clean TiN(100) surface, surface Ti atom (bonded to 5 N, and to O of the adsorbate; 0.2 Å above the adsorbate-free surface's top heavy atom) beside the adsorbed product of the step MeOH → OMe* + H* (MeOH dissociates at a bond to H), adsorbed at an areal density of 0.86/nm² by r2SCAN ΔSCF on r2SCAN+rVV10 geometries (remark: its lab check passed, but had no case like this; the program warned about the relaxation's electronic state; its calibration, in a metal, may not carry over; the product may have lower forms) -> BE(Ti 2p3/2) relative to the Fermi edge with single-line experimental calibration 455.60 eV
bare C54-TiSi2(001), Ti atom (bonded to 4 F, and to 2 Si of the surface) of intact adsorbed TiF4, coverage 0.64 per nm² by PBEsol ΔSCF on r2SCAN+rVV10 geometries (remark: its lab check passed, but had no case like this; the thin slab distorts; the surface is metastable, as it has a lower form; its calibration, in a metal, may not carry over; less sure for a transition metal in a compound) -> BE(Ti 2p3/2) relative to the Fermi edge with single-line experimental calibration 455.56 eV
bare anatase TiO2(101), surface Ti atom (bonded to 5 O, and to N of the adsorbate; 0.7 Å below the adsorbate-free surface's top heavy atom; one of 2 alike) beside intact adsorbed SiMe2(NMe2)2, coverage 0.86 per nm² by PBEsol ΔSCF on r2SCAN+rVV10 geometries (remark: its lab check passed, but had no case like this; its calibration, in a metal, may not carry over; less sure, as electrons probably drifted into a level that the hole pulls down; less sure for a transition metal in a compound) -> BE(Ti 2p3/2) relative to E_vac of the surface prior to adsorption (single-line experimental calibration) 462.88 eV